{"formula": "HfTiOS", "sg": "R3m", "xc": "vdW-DF3-opt1", "electronic density of states near the Fermi level (within about 0.2 eV) [states/eV per atom]": 0.484, "avg. Fermi velocity vF [10⁵ m/s]": 3.847}
{"formula": "BaSrTa2O6", "sg": "P4/mmm", "case": "+3.6% shear strain between [001] and [110]", "xc": "DFT (r2SCAN)", "electronic density of states near the Fermi level (within about 0.2 eV) [states/eV per atom]": 0.244, "energy relative to the unstrained structure [meV/atom]": 3.535, "shear component of the stress tensor [GPa]": 2.417}